formula  space group  theory  average volume per atom [Å^3/atom]
ZrPd5Ga  P4/mmm  SCAN+rVV10  16
Hf2CuSn  P4/mmm  LAK  20